* monoclinic In3GaN2As2 (space group Pm): SevenNet-l3i5 (machine-learned potential) isotropic shear modulus μ (Hill approximation) 18.49 GPa, Young's modulus (Voigt–Reuss–Hill average) 50.70 GPa, maximum phonon frequency at Γ (simulation cell) 439.4 cm^-1, formation energy referenced to the Pmn21 phases of In2NAs and Ga2NAs 30.61 meV/atom, Poisson's ratio νH in the Hill approximation 0.371, estimated Vickers hardness (empirical correlation) 2.793 GPa
* Zr2Br5Cl3 (space group P1): PET-MAD-S 1.6+D3(BJ) (machine-learned potential) isotropic shear modulus μ (Hill approximation) 7.44 GPa, Young's modulus (Voigt–Reuss–Hill average) 18.61 GPa, maximum phonon frequency at Γ (simulation cell) 376.3 cm^-1, formation energy referenced to the P2/c phases of ZrCl4 and ZrBr4 -0.933 meV/atom, Poisson's ratio νH in the Hill approximation 0.250
* monoclinic Y2Sc2InGaN6 (space group C2): MACE-MPA-0 (machine-learned potential) isotropic shear modulus μ (Hill approximation) 68.85 GPa, Young's modulus (Voigt–Reuss–Hill average) 176.5 GPa, maximum phonon frequency at Γ (simulation cell) 600.9 cm^-1, formation energy referenced to the Imm2 phases of YScInN3 and YScGaN3 1.838 meV/atom
* tetragonal MnFe2Ni9 (space group P4/mmm): MEAM (force field) isotropic shear modulus μ (Hill approximation) 85.92 GPa, Young's modulus (Voigt–Reuss–Hill average) 222.8 GPa, elastic stiffness constant C11 266.9 GPa, elastic stiffness constant C12 139.6 GPa, elastic stiffness constant C13 139.7 GPa, elastic stiffness constant C33 269.8 GPa
* cubic Sr4TeS3 (space group Pm-3m): MACE-MPA-0 (machine-learned potential) isotropic shear modulus μ (Hill approximation) 28.61 GPa, Young's modulus (Voigt–Reuss–Hill average) 70.28 GPa, maximum phonon frequency at Γ (simulation cell) 180.4 cm^-1, formation energy referenced to the Fm-3m phases of SrTe and SrS 74.58 meV/atom, Poisson's ratio νH in the Hill approximation 0.228, polycrystalline longitudinal elastic wave velocity vl 4.565 km s⁻¹
* orthorhombic FeCoNi2 (space group Pmmm): PET-OMat-S (machine-learned potential) isotropic shear modulus μ (Hill approximation) 85.42 GPa, Young's modulus (Voigt–Reuss–Hill average) 222.6 GPa
* HfSn2S5Se (space group Cm): PET-OMAD-S+D3(BJ) (machine-learned potential) isotropic shear modulus μ (Hill approximation) 26.26 GPa, Young's modulus (Voigt–Reuss–Hill average) 65.61 GPa, Poisson's ratio νH in the Hill approximation 0.249
* ScAlO3 (space group R3c): rigid-ion Morse (force field) isotropic shear modulus μ (Hill approximation) 106.2 GPa, Young's modulus (Voigt–Reuss–Hill average) 272.8 GPa, maximum phonon frequency at Γ (simulation cell) 826.5 cm^-1, formation energy referenced to the R-3c phases of Sc2O3 and Al2O3 99.62 meV/atom, Poisson's ratio νH in the Hill approximation 0.285, polycrystalline longitudinal elastic wave velocity vl 9.433 km s⁻¹; vs experiment: ScAlO3 (perovskite, Pnma): shear modulus = 140 GPa (isotropic aggregate value), longitudinal speed of sound = 10.08 km/s (isotropic aggregate value)
* tetragonal Sr4Ti2TaNbO12 (space group I4/mmm): MACE-MPA-0 (machine-learned potential) isotropic shear modulus μ (Hill approximation) 89.81 GPa, Young's modulus (Voigt–Reuss–Hill average) 229.4 GPa, maximum phonon frequency at Γ (simulation cell) 764.7 cm^-1
* orthorhombic Fe6Co5Ni (space group Pmmm): EAM (force field) isotropic shear modulus μ (Hill approximation) 63.65 GPa, Young's modulus (Voigt–Reuss–Hill average) 170.5 GPa, Poisson's ratio νH in the Hill approximation 0.340
* orthorhombic WVO4 (space group Cmmm): PET-OMAD-S (machine-learned potential) isotropic shear modulus μ (Hill approximation) 128.3 GPa, Young's modulus (Voigt–Reuss–Hill average) 329.3 GPa
* triclinic ZnCd3Se4O12 (space group P-1): SevenNet-0 (machine-learned potential) isotropic shear modulus μ (Hill approximation) 22.82 GPa, Young's modulus (Voigt–Reuss–Hill average) 61.65 GPa, maximum phonon frequency at Γ (simulation cell) 728.4 cm^-1, formation energy referenced to the Pnma phases of CdSeO3 and ZnSeO3 2.737 meV/atom, Poisson's ratio νH in the Hill approximation 0.351, polycrystalline longitudinal elastic wave velocity vl 4.263 km s⁻¹
* orthorhombic PtCu4 (space group Immm): MEAM (force field) isotropic shear modulus μ (Hill approximation) 48.32 GPa, Young's modulus (Voigt–Reuss–Hill average) 131.5 GPa, Poisson's ratio νH in the Hill approximation 0.361, polycrystalline longitudinal elastic wave velocity vl 4.321 km s⁻¹, shear sound speed (polycrystalline) 2.015 km s⁻¹, elastic Debye temperature θD 290.8 K
* W3Mo2Si10 (space group C2/m): PET-OMAD-S (machine-learned potential) isotropic shear modulus μ (Hill approximation) 164.2 GPa, Young's modulus (Voigt–Reuss–Hill average) 390.5 GPa, Poisson's ratio νH in the Hill approximation 0.189
* rhombohedral CuAlTi2O6 (space group R3): MACE-MPA-0 (machine-learned potential) isotropic shear modulus μ (Hill approximation) 74.97 GPa, Young's modulus (Voigt–Reuss–Hill average) 198.7 GPa, elastic stiffness constant C11 333.6 GPa, elastic stiffness constant C12 176.5 GPa, elastic stiffness constant C13 107.0 GPa, elastic stiffness constant C33 280.5 GPa
* tetragonal Nb2VB3 (space group I4/mmm): PET-OMat-S (machine-learned potential) isotropic shear modulus μ (Hill approximation) 127.0 GPa, Young's modulus (Voigt–Reuss–Hill average) 322.0 GPa, maximum phonon frequency at Γ (simulation cell) 681.2 cm^-1
* monoclinic AlGa3Te2Se2 (space group Cm): PET-OMat-S+D3(BJ) (machine-learned potential) isotropic shear modulus μ (Hill approximation) 17.71 GPa, Young's modulus (Voigt–Reuss–Hill average) 44.27 GPa, maximum phonon frequency at Γ (simulation cell) 374.7 cm^-1, formation energy referenced to the R3m phases of Al2TeSe and Ga2TeSe -8.504 meV/atom
* hexagonal Al5BN6 (space group P-62m): r2SCAN+rVV10 isotropic shear modulus μ (Hill approximation) 52.24 GPa, Young's modulus (Voigt–Reuss–Hill average) 135.3 GPa, Poisson's ratio νH in the Hill approximation 0.295
* trigonal SnGe4Si (space group P3m1): DFT (PBE) isotropic shear modulus μ (Hill approximation) 38.53 GPa, Young's modulus (Voigt–Reuss–Hill average) 94.12 GPa, elastic stiffness constant C11 111.0 GPa, elastic stiffness constant C12 32.17 GPa, elastic stiffness constant C13 24.88 GPa, elastic stiffness constant C33 121.2 GPa
* monoclinic LiSbSeS (space group Cc): PET-OMat-S (machine-learned potential) isotropic shear modulus μ (Hill approximation) 13.68 GPa, Young's modulus (Voigt–Reuss–Hill average) 32.81 GPa, maximum phonon frequency at Γ (simulation cell) 278.4 cm^-1, Poisson's ratio νH in the Hill approximation 0.199, polycrystalline longitudinal elastic wave velocity vl 2.933 km s⁻¹, shear sound speed (polycrystalline) 1.798 km s⁻¹
* PbSnSSe (space group R3m): PET-OMat-S (machine-learned potential) isotropic shear modulus μ (Hill approximation) 14.74 GPa, Young's modulus (Voigt–Reuss–Hill average) 39.11 GPa, elastic stiffness constant C11 68.01 GPa, elastic stiffness constant C12 26.13 GPa, elastic stiffness constant C13 28.49 GPa, elastic stiffness constant C33 43.49 GPa
* monoclinic AlGa3PAs2Sb (space group Cm): DFT (PBE) isotropic shear modulus μ (Hill approximation) 38.45 GPa, Young's modulus (Voigt–Reuss–Hill average) 95.16 GPa, maximum phonon frequency at Γ (simulation cell) 373.7 cm^-1, formation energy referenced to the P-42m phases of Ga4PAs2Sb and Al4PAs2Sb 2.340 meV/atom, Poisson's ratio νH in the Hill approximation 0.237, estimated Vickers hardness (empirical correlation) 5.806 GPa
* tetragonal TiV2MoO10 (space group P4mm): CHGNet 0.3.0 (machine-learned potential) isotropic shear modulus μ (Hill approximation) 23.51 GPa, Young's modulus (Voigt–Reuss–Hill average) 60.72 GPa, elastic stiffness constant C11 135.1 GPa, elastic stiffness constant C12 44.63 GPa, elastic stiffness constant C13 28.19 GPa, elastic stiffness constant C33 42.51 GPa
* monoclinic Ga3Al3As2P4 (space group Cm): GFN1-xTB (tight binding) isotropic shear modulus μ (Hill approximation) 34.41 GPa, Young's modulus (Voigt–Reuss–Hill average) 87.30 GPa, maximum phonon frequency at Γ (simulation cell) 398.7 cm^-1, formation energy referenced to the P1 phases of GaAlAs2 and GaAlP2 -20.31 meV/atom, Poisson's ratio νH in the Hill approximation 0.269, estimated Vickers hardness (empirical correlation) 5.196 GPa